DFT results

Ir in an interstitial position in β-trisilicon tetranitride (charge +1, spin 1, about S6 symmetry, nucleus: N with 3 Si at 1.73 to 1.74 Å, 3.29 Å from the atom with the most spin, mean of 6 alike) was studied in PBEsol on HSE06 geometries, where its ¹⁴N isotropic hyperfine coupling constant equals -0.33 MHz, its ¹⁴N anisotropic hyperfine constant b (A∥ = a + 2b) equals 0.10 MHz, its ¹⁴N nuclear quadrupole coupling constant equals -2.24 MHz and its spin density integrated over the atom's Voronoi cell equals -0.003 electrons. Fe on the Ga site paired with O on the N site in gallium mononitride (charge +1, spin 5/2, about Cs symmetry, nucleus: N with 1 Fe at 1.94 Å and 3 Ga at 1.95 to 1.96 Å, 1.94 Å from the atom with the most spin) was studied in PBEsol on HSE06 geometries, where its ¹⁴N isotropic hyperfine coupling constant equals 4.27 MHz, its ¹⁴N anisotropic hyperfine constant b (A∥ = a + 2b) equals 0.89 MHz, its ¹⁴N nuclear quadrupole coupling constant equals -0.65 MHz and its spin density integrated over the atom's Voronoi cell equals 0.223 electrons. Within DD-PBE0 on HSE06 geometries, Mn on the B site in boron nitride in F4̄3m (charge -1, spin 5/2, about Td symmetry, nucleus: N with 4 B at 1.54 to 1.57 Å, 3.99 Å from the atom with the most spin, mean of 12 alike) is found to have a ¹⁴N isotropic hyperfine coupling constant of 0.90 MHz, a ¹⁴N anisotropic hyperfine constant b (A∥ = a + 2b) of 0.16 MHz, a ¹⁴N nuclear quadrupole coupling constant of -0.54 MHz and a spin density integrated over the atom's Voronoi cell of 0.007 electrons. Within r2SCAN on HSE06 geometries, Ge on Al's site next to a vacancy of N in wurtzite AlN in P63mc (charge +1, spin 1/2, about Cs symmetry, nucleus: N with 3 Al at 1.90 to 1.92 Å and 1 Ge at 1.93 Å, 1.93 Å from the atom with the most spin, mean of 2 alike) (remark: in a test radical the isotropic part was over 25% off the all-electron value) is found to have a ¹⁴N isotropic hyperfine coupling constant of 16.1 MHz and a ¹⁴N anisotropic hyperfine constant b (A∥ = a + 2b) of 2.62 MHz.